DFT-r2SCAN predicts that intermetallic La₆InGa (space group No. 123) has a ΘCW of 59 K, a magnon bandwidth W of 231 meV, a spin-wave stiffness coefficient of 654 meV Å² and a magnetic exchange stiffness (Aex) of 1.5 pJ/m.

r2SCAN+U gives europium magnesium hydride (EuMg₂H₆) (space group No. 123) a Curie temperature of 24 K, a MFA critical temperature Tc of 50 K, a ΘCW of 50 K and a magnon bandwidth W of 5.8 meV.